compound  space group  case  method  result
monoclinic Bi₃SbTe₆  P2₁/m  point defect Si_{Bi} (site 2 of 3), 1 out of 12  r²SCAN  substitution energy E_sub 1.44 eV
CdGe2O5  P-1  (010) surface, 9.9 Å film  HSE  IP 7.82 eV
HgZnSSe  P2221  (110) surface, 8.1 Å film  HISS  IP 6.54 eV
InGa2Te3  -  sheet  HSE03  IP 5.35 eV
InVO₄-V  -  point defect Zn_{In}, 1 out of 4  GGA-PBEsol  cell spin magnetic moment 0.968 Bohr magnetons; largest atomic spin magnetic moment 0.132 Bohr magnetons
(100)-oriented orthorhombic KSrBr₃ surface  Cmcm  8.8 Å thick  r²SCAN  E_vac − E_CBM 2.25 eV
orthorhombic H₂MnOCl₂  Pnma  -  r2SCAN+rVV10  largest atomic spin magnetic moment 4.328 Bohr magnetons
Rh2Pd  P-3m1  neutral Pd vacancy, 27-atom cell  r2SCAN+SOC  electronic DOS in a window of about ±0.4 eV centered on the Fermi energy 1.500 states/eV per atom